Computed values

[PET-OMat-S (machine-learned potential)] intermetallic NbCo₄Al [F4̄3m]: Hill shear modulus = 71.09 GPa, Young's modulus E in the Hill approximation = 191.2 GPa, C11 = 279.5 GPa, C12 = 167.4 GPa, C44 = 83.33 GPa, isotropic Poisson ratio (VRH) = 0.344
[MACE-MPA-0 (machine-learned potential)] BaCrF₆ (barium chromium fluoride) [Fm3̄m]: Hill shear modulus = 19.16 GPa, Young's modulus E in the Hill approximation = 49.31 GPa, C11 = 89.70 GPa, C12 = 12.93 GPa, C44 = 11.56 GPa, isotropic Poisson ratio (VRH) = 0.287
[MACE-MPA-0 (machine-learned potential)] FeIr4In3 [P4/mmm]: Hill shear modulus = 50.74 GPa, Young's modulus E in the Hill approximation = 139.9 GPa, C11 = 266.6 GPa, C12 = 120.8 GPa, C13 = 187.2 GPa, C33 = 211.1 GPa
[MACE-MPA-0 (machine-learned potential)] intermetallic Sc₂CoGa₂ [Amm2]: Hill shear modulus = 42.31 GPa, Young's modulus E in the Hill approximation = 108.3 GPa, isotropic Poisson ratio (VRH) = 0.279, aggregate compressional wave velocity V_P = 4.975 km/s, isotropic aggregate V_S = 2.753 km/s, Debye temperature from elastic constants = 354.1 K
[r2SCAN+D3(BJ)] CS2 [P42/mnm]: Hill shear modulus = 2.07 GPa, Young's modulus E in the Hill approximation = 5.49 GPa, C11 = 5.98 GPa, C12 = 4.80 GPa, C13 = 4.82 GPa
[MACE-MPA-0 (machine-learned potential)] Pt3AuZn4 [P4/mmm]: Hill shear modulus = 50.37 GPa, Young's modulus E in the Hill approximation = 136.2 GPa, C11 = 236.2 GPa, C12 = 102.0 GPa, C13 = 130.5 GPa, C33 = 185.1 GPa
[r²SCAN] IrBO₃ [R3̄c]: Hill shear modulus = 108.8 GPa, Young's modulus E in the Hill approximation = 284.7 GPa, C11 = 478.7 GPa, C12 = 202.9 GPa, C13 = 193.8 GPa
[PET-OMat-S (machine-learned potential)] FeAg₂CuO₄ (iron silver copper oxide) [P2/m] (remark: doubtful: it relaxed to a cell whose proportions differ from the given one's by over 8%): Hill shear modulus = 35.39 GPa, Young's modulus E in the Hill approximation = 96.78 GPa, isotropic Poisson ratio (VRH) = 0.367, aggregate compressional wave velocity V_P = 5.045 km/s, isotropic aggregate V_S = 2.309 km/s, Debye temperature from elastic constants = 334.0 K